Computed values

At the r2SCAN+rVV10 level, the reaction P-O + HF → P-F + H-O of one molecule with one P-O bond in phosphosilicate glass with one P to eight Si (modelled as Si32P4O74) (at one 1.57 Å bond picked as typical, with the attacked P bonded to 4 O, and the leaving O to 1 P and 1 Si at an angle of 132° to the bond, with the molecule beside it, before it reacts) (remark: the glass is a bond-switching model) shows a d(P–O) between the attacked and leaving atoms of 1.55 angstrom, a d(P–F) between the attacked atom and the F from the molecule of 3.06 angstrom, a r(F_mol···H_transferred) of 0.99 angstrom and an O(leaving)–H(transferred) distance of 3.18 angstrom.
At the r2SCAN+rVV10 level, the reaction P-O + HF → P-F + H-O of one molecule with one P-O bond in BPSG with an atomic ratio B:P:Si = 3:2:14 (modeled as Si28B6P4O75) (in the reaction product of one representative 1.56 Å bond between the attacked P, bound to 4 O, and the leaving O, bridging 1 P and 1 Si at 151°) (remark: the glass is a bond-switching model) shows a d(P–O) between the attacked and leaving atoms of 3.57 angstrom, a d(P–F) between the attacked atom and the F from the molecule of 1.55 angstrom, a r(F_mol···H_transferred) of 3.95 angstrom and an O(leaving)–H(transferred) distance of 0.99 angstrom.